Simulation summary

Within DFT-r2SCAN, a Ga atom (bonded to 5 O; 3.62 Å from the defect) at an O vacancy (charge +2; the missing O was bonded to 1 In and 3 Zn; nearest metals Zn at 2.2 Å, In at 2.4 Å, Zn at 2.8 Å, Ga at 3.0 Å and Zn at 3.0 Å) in amorphous mixed oxide of indium, gallium and zinc in the atomic proportions 1:3:6 (remark: not checked against measurements; a learned potential made the glass; without the cell's charged background, about 0.2 eV higher per unit of positive charge; with the core hole its sign may differ) is found to have an initial-state ΔBE(Ga 1s) vs. the Ga mean in the defect-free film of 0.05 eV and an initial-state Ga 1s core-level binding energy shift relative to the same atom in the defect-free structure of 0.06 eV.

Within DFT-r2SCAN, a Ga atom (neighbours O at 1.89, 1.90, 1.91, 1.96 and 2.03 Å; nearest metal Zn at 2.87 Å) in amorphous In-Ga-Zn oxide (In:Ga:Zn = 1:2:1) (defect-free, quenched sample 2) (remark: not checked against measurements; a learned potential made the glass) is found to have an initial-state ΔBE(Ga 1s) vs. the Ga mean in the defect-free film of -0.03 eV.

A Ga atom (bonded to 4 O; to 5 O without the defect; 3.68 Å from the defect) at an O vacancy holding one H (charge -1; as H on metal; the missing O was bonded to 3 In and 1 Ga; nearest metals In at 2.2 Å, In at 2.2 Å, Ga at 2.6 Å, In at 2.9 Å and In at 3.0 Å) in amorphous mixed oxide of indium, gallium and zinc in the atomic proportions 4:1:1 was studied in DFT-r2SCAN (remark: not checked against measurements; a learned potential made the glass; metals trap two of the electrons, and in HSE06 such forms are almost never as stable as charge +1; includes a lasting rearrangement of the glass; without the cell's charged background, about 0.2 eV higher per unit of positive charge; with the core hole its sign may differ), where its initial-state ΔBE(Ga 1s) vs. the Ga mean in the defect-free film equals 0.28 eV and its initial-state Ga 1s core-level binding energy shift relative to the same atom in the defect-free structure equals 0.03 eV.

Within DFT-r2SCAN, a Ga atom (bonded to 4 O; 2.74 Å from the defect) at interstitial H (charge -1; as a hydroxyl; nearest metals Ga at 2.6 Å, Ga at 2.7 Å, Zn at 2.8 Å, In at 2.9 Å and In at 3.0 Å) in low-density amorphous InGaZnO4 (5.53 g/cm³) (remark: not checked against measurements; a learned potential made the glass; metals trap two of the electrons, and in HSE06 such forms are almost never as stable as charge +1; includes a lasting rearrangement of the glass; without the cell's charged background, about 0.2 eV higher per unit of positive charge; with the core hole its sign may differ) is found to have an initial-state ΔBE(Ga 1s) vs. the Ga mean in the defect-free film of -0.20 eV and an initial-state Ga 1s core-level binding energy shift relative to the same atom in the defect-free structure of 0.04 eV.

Within DFT-r2SCAN, a Ga atom (bonded to 4 O; 2.16 Å from the defect) at an O vacancy (charge +2; the missing O was bonded to 1 In and 2 Ga; nearest metals Ga at 2.2 Å, In at 2.6 Å, Ga at 3.0 Å, Zn at 3.4 Å and In at 3.5 Å) in amorphous mixed oxide of indium, gallium and zinc in the atomic proportions 1:3:2 (remark: not checked against measurements; a learned potential made the glass; includes a lasting rearrangement of the glass; without the cell's charged background, about 0.2 eV higher per unit of positive charge; with the core hole its sign may differ) is found to have an initial-state ΔBE(Ga 1s) vs. the Ga mean in the defect-free film of 0.24 eV and an initial-state Ga 1s core-level binding energy shift relative to the same atom in the defect-free structure of 0.22 eV.

Within DFT-r2SCAN, a Ga atom (bonded to 4 O; 3.77 Å from the defect) at an O vacancy (charge +2; the missing O was bonded to 3 Ga; nearest metals Ga at 1.7 Å, Ga at 2.0 Å, Ga at 2.0 Å, Ga at 3.0 Å and Ga at 3.5 Å) in amorphous Ga2O3 (remark: not checked against measurements; a learned potential made the glass; includes a lasting rearrangement of the glass; without the cell's charged background, about 0.2 eV higher per unit of positive charge; with the core hole its sign may differ) is found to have an initial-state ΔBE(Ga 1s) vs. the Ga mean in the defect-free film of 0.17 eV and an initial-state Ga 1s core-level binding energy shift relative to the same atom in the defect-free structure of 0.05 eV.

A Ga atom (with a share of the trapped electrons; neighbours O at 1.86, 1.89 and 1.90 Å; nearest metal In at 2.59 Å; 2.46 Å from the defect) at interstitial H (charge -1; as a hydroxyl; nearest metals Ga at 2.5 Å, In at 2.6 Å, In at 2.9 Å, Ga at 3.0 Å and In at 3.1 Å) in a-InGaO (In:Ga = 3:1) was studied in DFT-r2SCAN (remark: not checked against measurements; a learned potential made the glass; metals trap two of the electrons, and in HSE06 such forms are almost never as stable as charge +1; without the cell's charged background, about 0.2 eV higher per unit of positive charge; with the core hole its sign may differ), where its initial-state ΔBE(Ga 1s) vs. the Ga mean in the defect-free film equals 0.23 eV and its initial-state Ga 1s core-level binding energy shift relative to the same atom in the defect-free structure equals 0.28 eV.

A Ga atom (bonded to 4 O; 2.95 Å from the defect) at interstitial H (charge -1; as a hydroxyl; nearest metals In at 2.7 Å, In at 2.8 Å, In at 2.9 Å, Ga at 2.9 Å and Ga at 2.9 Å) in amorphous mixed oxide of indium, gallium and zinc in the atomic proportions 2:1:1 was studied in DFT-r2SCAN (remark: not checked against measurements; a learned potential made the glass; metals trap two of the electrons, and in HSE06 such forms are almost never as stable as charge +1; includes a lasting rearrangement of the glass; without the cell's charged background, about 0.2 eV higher per unit of positive charge; with the core hole its sign may differ), where its initial-state ΔBE(Ga 1s) vs. the Ga mean in the defect-free film equals 0.25 eV and its initial-state Ga 1s core-level binding energy shift relative to the same atom in the defect-free structure equals -0.07 eV.

A Ga atom (bonded to 5 O; 3.81 Å from the defect) at interstitial H (charge +1; as a hydroxyl; nearest metals Ga at 2.5 Å, Ga at 2.5 Å, Zn at 2.5 Å, Zn at 2.5 Å and Ga at 2.6 Å) in a-GaZnO (Ga:Zn = 5:1) was studied in DFT-r2SCAN (remark: not checked against measurements; a learned potential made the glass; includes a lasting rearrangement of the glass; without the cell's charged background, about 0.2 eV higher per unit of positive charge; with the core hole its sign may differ), where its initial-state ΔBE(Ga 1s) vs. the Ga mean in the defect-free film equals 0.04 eV and its initial-state Ga 1s core-level binding energy shift relative to the same atom in the defect-free structure equals -0.05 eV.

A Ga atom (bonded to 4 O; 3.74 Å from the defect) at an O vacancy (charge +2; the missing O was bonded to 4 In; nearest metals In at 2.0 Å, In at 2.2 Å, In at 2.5 Å, Ga at 3.2 Å and In at 3.5 Å) in a-InGaO (In:Ga = 1:2) was studied in DFT-r2SCAN (remark: not checked against measurements; a learned potential made the glass; includes a lasting rearrangement of the glass; without the cell's charged background, about 0.2 eV higher per unit of positive charge; with the core hole its sign may differ), where its initial-state ΔBE(Ga 1s) vs. the Ga mean in the defect-free film equals -0.19 eV and its initial-state Ga 1s core-level binding energy shift relative to the same atom in the defect-free structure equals -0.11 eV.

A Ga atom (neighbours O at 1.84, 1.85, 1.89, 1.95 and 2.28 Å; nearest metal Ga at 2.90 Å; 2.37 Å from the defect) at interstitial H (charge +1; as a hydroxyl; nearest metals Ga at 2.4 Å, Zn at 2.5 Å, Zn at 2.5 Å, Ga at 2.7 Å and Ga at 2.8 Å) in amorphous Ga-Zn oxide (Ga:Zn = 2:1) was studied in DFT-r2SCAN (remark: not checked against measurements; a learned potential made the glass; without the cell's charged background, about 0.2 eV higher per unit of positive charge; with the core hole its sign may differ), where its initial-state ΔBE(Ga 1s) vs. the Ga mean in the defect-free film equals 0.69 eV and its initial-state Ga 1s core-level binding energy shift relative to the same atom in the defect-free structure equals 0.65 eV.

Within DFT-r2SCAN, a Ga atom (bonded to 5 O; 3.36 Å from the defect) at an O vacancy (charge 0; the missing O was bonded to 2 In and 2 Zn; nearest metals Zn at 1.6 Å, Zn at 1.7 Å, In at 1.9 Å, In at 2.6 Å and Ga at 3.4 Å) in amorphous In-Ga-Zn oxide (In:Ga:Zn = 2:1:2) (remark: not checked against measurements; a learned potential made the glass; with the core hole its sign may differ) is found to have an initial-state ΔBE(Ga 1s) vs. the Ga mean in the defect-free film of -0.12 eV and an initial-state Ga 1s core-level binding energy shift relative to the same atom in the defect-free structure of -0.10 eV.

A Ga atom (bonded to 4 O; 3.44 Å from the defect) at an O vacancy holding one H (charge -1; as H on metal; the missing O was bonded to 1 In and 2 Ga; nearest metals Ga at 1.5 Å, In at 1.6 Å, Ga at 2.3 Å, Ga at 3.3 Å and Zn at 3.6 Å) in amorphous mixed oxide of indium, gallium and zinc in the atomic proportions 1:4:1 was studied in DFT-r2SCAN (remark: not checked against measurements; a learned potential made the glass; metals trap two of the electrons, and in HSE06 such forms are almost never as stable as charge +1; without the cell's charged background, about 0.2 eV higher per unit of positive charge; with the core hole its sign may differ), where its initial-state ΔBE(Ga 1s) vs. the Ga mean in the defect-free film equals 0.14 eV and its initial-state Ga 1s core-level binding energy shift relative to the same atom in the defect-free structure equals -0.02 eV.

Within DFT-r2SCAN, a Ga atom (neighbours O at 1.82, 1.87, 1.90 and 1.92 Å; nearest metal Ga at 2.80 Å; 2.12 Å from the defect) at an O vacancy (charge +2; the missing O was bonded to 3 Ga; nearest metals Ga at 1.7 Å, Ga at 2.1 Å, Ga at 2.2 Å, Ga at 2.4 Å and Ga at 3.2 Å) in a-InGaO (In:Ga = 1:5) (remark: not checked against measurements; a learned potential made the glass; without the cell's charged background, about 0.2 eV higher per unit of positive charge; with the core hole its sign may differ) is found to have an initial-state ΔBE(Ga 1s) vs. the Ga mean in the defect-free film of 0.82 eV and an initial-state Ga 1s core-level binding energy shift relative to the same atom in the defect-free structure of 0.88 eV.

Within DFT-r2SCAN, a Ga atom (neighbours O at 1.93, 1.95, 1.98, 1.98 and 1.99 Å; nearest metal Zn at 2.81 Å) in amorphous mixed oxide of indium, gallium and zinc in the atomic proportions 1:1:2 (pristine, quenched model 6) (remark: not checked against measurements; a learned potential made the glass) is found to have an initial-state ΔBE(Ga 1s) vs. the Ga mean in the defect-free film of 0.14 eV.

A Ga atom (bonded to 5 O; to 6 O without the defect; 2.45 Å from the defect) at interstitial H (charge +1; as a hydroxyl; nearest metals Ga at 2.5 Å, Ga at 2.5 Å, In at 2.6 Å, Ga at 2.7 Å and In at 3.1 Å) in amorphous mixed oxide of indium, gallium and zinc in the atomic proportions 2:2:1 was studied in DFT-r2SCAN (remark: not checked against measurements; a learned potential made the glass; without the cell's charged background, about 0.2 eV higher per unit of positive charge; with the core hole its sign may differ), where its initial-state ΔBE(Ga 1s) vs. the Ga mean in the defect-free film equals 0.00 eV and its initial-state Ga 1s core-level binding energy shift relative to the same atom in the defect-free structure equals -0.19 eV.

A Ga atom (bonded to 5 O; 3.55 Å from the defect) at an O vacancy (charge +2; the missing O was bonded to 2 In and 2 Ga; nearest metals Ga at 2.3 Å, In at 2.3 Å, Ga at 2.6 Å, In at 2.6 Å and In at 3.4 Å) in amorphous mixed oxide of indium, gallium and zinc in the atomic proportions 4:2:3 was studied in DFT-r2SCAN (remark: not checked against measurements; a learned potential made the glass; without the cell's charged background, about 0.2 eV higher per unit of positive charge; with the core hole its sign may differ), where its initial-state ΔBE(Ga 1s) vs. the Ga mean in the defect-free film equals -0.31 eV and its initial-state Ga 1s core-level binding energy shift relative to the same atom in the defect-free structure equals 0.04 eV.

A Ga atom (bonded to 4 O and 1 H; to 4 O without the defect; 2.18 Å from the defect) at interstitial H (charge -1; as H on metal; nearest metals Ga at 1.6 Å, Ga at 2.2 Å, Ga at 3.0 Å, Zn at 3.1 Å and Zn at 3.3 Å) in a-GaZnO (Ga:Zn = 1:1) was studied in DFT-r2SCAN (remark: not checked against measurements; a learned potential made the glass; usually not the lowest form at this charge; without the cell's charged background, about 0.2 eV higher per unit of positive charge; with the core hole its sign may differ), where its initial-state ΔBE(Ga 1s) vs. the Ga mean in the defect-free film equals -0.06 eV and its initial-state Ga 1s core-level binding energy shift relative to the same atom in the defect-free structure equals 0.01 eV.

A Ga atom (neighbours O at 1.81, 1.85, 1.89 and 1.90 Å; nearest metal In at 3.29 Å) in amorphous In-Ga-Zn oxide (In:Ga:Zn = 3:1:2) (defect-free, quenched sample 5) was studied in DFT-r2SCAN (remark: not checked against measurements; a learned potential made the glass), where its initial-state ΔBE(Ga 1s) vs. the Ga mean in the defect-free film equals -0.01 eV.

A Ga atom (bonded to 4 O; 2.96 Å from the defect) at an O vacancy holding one H (charge +1; as H on metal; the missing O was bonded to 2 Ga and 1 Zn; nearest metals Ga at 1.7 Å, Zn at 2.9 Å, Ga at 3.0 Å, Zn at 3.4 Å and Zn at 3.4 Å) in amorphous Ga-Zn oxide (Ga:Zn = 1:2) was studied in DFT-r2SCAN (remark: not checked against measurements; a learned potential made the glass; without the cell's charged background, about 0.2 eV higher per unit of positive charge; with the core hole its sign may differ), where its initial-state ΔBE(Ga 1s) vs. the Ga mean in the defect-free film equals 0.33 eV and its initial-state Ga 1s core-level binding energy shift relative to the same atom in the defect-free structure equals 0.00 eV.